{"compound": "tetragonal CuGe2MnY", "space_group": "No. 119", "method": "PBEsol", "net magnetic moment μ [Bohr magnetons per atom]": 0.6}
{"compound": "CrN", "space_group": "P-6m2", "system": "on the lattice of MoN", "method": "HSE06", "net magnetic moment μ [Bohr magnetons per atom]": 0.5}
{"compound": "tetragonal Au2CuV", "space_group": "No. 119", "method": "HSE06", "remark": "not the ground state; doubtful: the cell isn't fully relaxed", "net magnetic moment μ [Bohr magnetons per atom]": 0.8}
{"compound": "MnAl", "space_group": "P4/mmm", "system": "at 10 GPa", "method": "PBEsol+SOC", "net magnetic moment μ [Bohr magnetons per atom]": 0.9}
{"compound": "monoclinic Ag4CoSn", "space_group": "No. 12", "method": "r2SCAN", "net magnetic moment μ [Bohr magnetons per atom]": 0.3}
{"compound": "orthorhombic Cu3O4Sr", "space_group": "No. 65", "method": "WC", "net magnetic moment μ [Bohr magnetons per atom]": 0.0}
{"compound": "tetragonal Pd2PtV", "space_group": "No. 123", "system": "(100) in-plane biaxial strain of -2.4%", "method": "HISS", "remark": "doubtful: the cells may be in different spin or electronic states, so their differences needn't come from the stated change", "net magnetic moment μ [Bohr magnetons per atom]": 0.4}
{"compound": "orthorhombic CoFe2MnSi4Sr2", "space_group": "No. 21", "method": "r2SCAN", "remark": "doubtful: the cell isn't fully relaxed", "net magnetic moment μ [Bohr magnetons per atom]": 0.9}
{"compound": "Ni7Al", "space_group": "I4/mmm", "system": "+1.5% biaxial strain in the (100) plane, other dimensions held", "method": "PBEsol", "net magnetic moment μ [Bohr magnetons per atom]": 0.3}
{"compound": "γ′-Ni3Al", "space_group": "Pm-3m", "system": "-1% uniaxial strain along [001]", "measured": "unstrained Ni3Al (L12, Pm-3m): saturation moment per atom = 0.0575 μB", "method": "revTPSS", "net magnetic moment μ [Bohr magnetons per atom]": 0.2}
{"compound": "trigonal Se3TeVZr", "space_group": "No. 156", "method": "r2SCAN+rVV10", "net magnetic moment μ [Bohr magnetons per atom]": 0.2}
{"compound": "L12 FePt3", "measured": "FePt3 (disordered fcc, Fm-3m): saturation moment per atom = 1 μB (disordered by cold working, low temperature)", "method": "vdW-DF-cx", "remark": "not the ground state", "net magnetic moment μ [Bohr magnetons per atom]": 1.1}